At the DFT-r2SCAN level, CrIr2Rh(010) (No. 40) (slab thickness = 9.3 Å) shows a surface formation energy of 2.6 J/m².